Calculations on hexagonal VTaN2 (P-6m2, hexagonal) with r2SCAN yield a crystal density of 11.10 g/cc, an atomisation energy per atom of 6.84 eV per atom and a DOS at EF of 0.05 per eV per atom.

Calculations on tetragonal CrOF2 (I41/amd, tetragonal) with r2SCAN+U yield a crystal density of 2.88 g/cc and a DOS at EF of 0.114 per eV per atom.

With r2SCAN, we obtain for orthorhombic MnCoSr2O5 (Ima2, orthorhombic) a crystal density of 5.19 g/cc, an energy relative to competing phases of 40 meV atom⁻¹ and an atomisation energy per atom of 5.24 eV per atom.

With r2SCAN, we obtain for HfCo3B (Pm-3m) (no spin) a crystal density of 10.89 g/cc, an atomisation energy per atom of 5.64 eV per atom and a DOS at EF of 0.09 per eV per atom.

Calculations on CrF2 (R-3) with r2SCAN+U+rVV10 yield a crystal density of 3.51 g/cc and an energy relative to competing phases of 68 meV atom⁻¹. In the lab, CrF2 (P21/c) shows a density of 3.79 g/cm³ (298 K).

Calculations on triclinic Pd2Se3S (P-1, triclinic) with r2SCAN+rVV10 yield a crystal density of 6.29 g/cc, an energy relative to competing phases of 20 meV atom⁻¹ and an atomisation energy per atom of 3.65 eV per atom.

Calculations on CsPbSb (Imm2) with r2SCAN+rVV10 yield a crystal density of 6.27 g/cc, an energy relative to competing phases of 16 meV atom⁻¹ and an atomisation energy per atom of 2.67 eV per atom.

With r2SCAN+rVV10, we obtain for trigonal MgPbGe2O6 (P-3, trigonal) a crystal density of 6.35 g/cc, an energy relative to competing phases of 13 meV atom⁻¹ and an atomisation energy per atom of 5.05 eV per atom.